Simulation summary

| compound | system | functional | remark | result |
|---|---|---|---|---|
| (101) surface of α-cristobalite SiO₂ with a single-silanol density of 4.9 nm⁻² | surface O atom (bonded to H and Si, and to Ga of the adsorbate; donating an H bond to O; 0.1 Å below the adsorbate-free surface's top heavy atom) beside intact adsorbed GaCl3, coverage 0.61 per nm² | r²SCAN ΔSCF on r²SCAN+rVV10 geometries | its lab check passed, but had no case like this | binding energy Eb of the oxygen 1s level with respect to the vacuum level of the surface without adsorbates (calibrated to one measured line) 539.66 eV; O 1s binding energy shift relative to the substrate peak 1.69 eV; initial-state contribution to the O 1s core-level shift relative to the substrate peak 1.65 eV; O 1s XPS shift due to final-state effects, measured from the substrate's own peak 0.04 eV |
| hydroxylated α-Al2O3(0001), with 15.3 bridging OH per nm² | O atom (bonded to Mo; accepting an H bond from O) of intact adsorbed MoOCl4, coverage 0.73 per nm² | HSE06 ΔSCF on r²SCAN+rVV10 geometries | its lab check passed, but had no case like this; a bond of the surface opens; less sure, as electrons probably drifted into a level that the hole pulls down | binding energy Eb of the oxygen 1s level with respect to the vacuum level of the surface without adsorbates (calibrated to one measured line) 536.00 eV; O 1s binding energy shift relative to the substrate peak 1.84 eV |
| surface-hydroxylated m-HfO₂(-111) (2.3 OH_t and 2.3 OH_br per nm²) | surface O atom (bonded to Hf, and to Hf of the adsorbate; accepting an H bond from O; 0.1 Å above the adsorbate-free surface's top heavy atom) beside the adsorbed product of the step O-H* + Hf(MeCp)2Me(OMe) → O-Hf(MeCp)2(OMe)* + CH4, coverage 0.76 per nm² | HSE06 ΔSCF on r²SCAN+rVV10 geometries | its lab check passed, but had no case like this; the product may have lower forms | binding energy Eb of the oxygen 1s level with respect to the vacuum level of the surface without adsorbates (calibrated to one measured line) 534.70 eV; O 1s binding energy shift relative to the substrate peak -0.50 eV |
| O-covered Mo(110) (0.50 ML, threefold sites, 2×1) | O atom (in C6H15O3Si; bonded to C and Si, and to Mo of the surface) of reacted Si(OEt)4 (split into C6H15O3Si (on Mo and O) and C2H5O (on Mo)), coverage 0.89 per nm² | r²SCAN ΔSCF on r²SCAN+rVV10 geometries | its lab check passed, but had no case like this; other products may be lower | O 1s binding energy (referenced to the Fermi level, calibrated to one measured line) 532.74 eV |